Simulation summary

| compound | case | method | remark | result |
|---|---|---|---|---|
| Si:Hf$_{0.5}$Zr$_{0.5}$O$_{2}$ in the antipolar Pbca phase, 6.25 cation% Si | epitaxially strained to the (111) plane of the polar phase at +2% biaxial strain, in its own lowest-energy orientation, single Hf$_{15}$Zr$_{15}$Si$_{2}$O$_{64}$ SQS | r2SCAN+rVV10 | - | effective coordination number of Si 4.3; mean bond length of Si 1.724 Å; effective coordination number of Hf 6.6; mean bond length of Hf 2.143 Å; effective coordination number of Zr 6.7; mean bond length of Zr 2.160 Å |
| t-phase ZrO$_{2}$ (space group P42/nmc) with 6.25 cation% Si | epitaxially strained to the (111) plane of the polar phase at +1% biaxial strain, in its own lowest-energy orientation, single Zr$_{30}$Si$_{2}$O$_{64}$ SQS | r2SCAN+rVV10 | the tetragonal cell is distorted, and is tetragonal only on average | effective coordination number of Si 4.0; mean bond length of Si 1.673 Å; effective coordination number of Zr 6.4; mean bond length of Zr 2.136 Å; effective coordination number of O 3.0; mean bond length of O 2.075 Å |